When As on Se's site in PdSe2O5 [C2/c] is calculated with the study of a defect (r2SCAN+rVV10, against HSE06's band edges, with one trapped carrier's self-interaction removed), the defect formation energy E_f (E_F at midgap, most favorable chemical potentials) is 1.10 eV.

When GaZr2N [P6_3/mmc] is calculated with r²SCAN, the volume per atom is 16.1 A^3/atom.

We ran HSE on Y2Te3 [R-3m] and found that its computed direct gap E_g^dir is 2.43 eV and its computed fundamental gap including spin–orbit effects is 1.46 eV.

When HfCuRbSeS2 [Cmcm] is calculated with HSE, the computed band gap E_g is 1.33 eV.

When Pd14Y5 [P-1] is calculated with r²SCAN, the volume per atom is 17.9 A^3/atom.

We ran r²SCAN on LaTiTaO6 [P-31m] and found that its density ρ is 6.26 g/cm3, its energy relative to the most stable decomposition products is 59 meV per atom and its atomisation energy per atom is 7.15 eV/atom.

When Mg4Y4Nd8O20BrCl3 [P1] is calculated with r2SCAN+rVV10, the surface area fraction of the dominant form on the equilibrium crystal shape is 71 %.

When Dy2CF2 [R-3m] is calculated with r2SCAN+rVV10, the elongation of the Wulff shape is 1, the equilibrium morphology flatness is 6.94, the surface area fraction of the dominant form on the equilibrium crystal shape is 77 %, the average surface energy of the equilibrium crystal shape is 0.39 J m⁻², the nanoparticle formation energy (size 5 nm) is -2.597 eV/atom and the sphericity of the equilibrium crystal shape is 0.53.

When Mo3Hg2I7Cl [P-1] is calculated with HSE, the computed band gap E_g is 2.27 eV.

When Tl2SrO2 [R-3m] is calculated with derived from HSE06, and from the study of doping limits (r2SCAN+rVV10, against HSE06's band edges), the separation of the n-type and p-type Fermi-level pinning energies is 1.85 eV.

We ran r²SCAN on IrKSeS [P-3m1] and found that its formation energy from the elements is -0.81 eV/atom.

When a (0001)-oriented surface of NaSn6Ge24WTe32 [R3m] is calculated with r2SCAN+rVV10, the γ_surf is 0.37 J m⁻².

We ran r²SCAN on Pd9Ac8Se12 [I-42d] and found that its computed band gap E_g is 0.85 eV.

We ran r²SCAN on Zn3PtYSr2K [P3m1] and found that its net spin moment is 0.00 μ_B/atom.

We ran r²SCAN on Mn31ReN32 [Pm-3m] and found that its elastic shear modulus is 125 GPa and its tensile modulus is 312 GPa.

When the (110) surface of Tl2Ir2O7 [Fd-3m] is calculated with r²SCAN, the γ_surf is 1.28 J m⁻².

We ran GGA-PBEsol on Nb5Tl2Te2 [P4/mmm] and found that its density ρ is 9.44 g/cm3 and its density of states at the Fermi level is 0.77 per eV per atom.

We ran r²SCAN on KLi5Nb6O12 [P63/mmc] and found that its formation energy from the elements is -2.56 eV/atom.

When OsGe20Te2 [P-3m1] is calculated with r2SCAN+rVV10, the net spin moment is 0.00 μ_B/atom.

When Zr5CSb3 [Pnma] is calculated with r²SCAN, the net spin moment is 0.00 μ_B/atom.

We ran r2SCAN+U on CaMnC2O6 [R-3] and found that its net spin moment is 0.00 μ_B/atom.

We ran r²SCAN on ZrSrSb [P4/nmm] and found that its bulk modulus B_0 is 53 GPa.

We ran r²SCAN on a (110)-oriented surface of UB4O8 [C2/c] and found that its γ_surf is 1.01 J m⁻².

When Cs8(NO2)(N3)7 [Pmm2] is calculated with r²SCAN, the elastic shear modulus is 6 GPa and the tensile modulus is 17 GPa.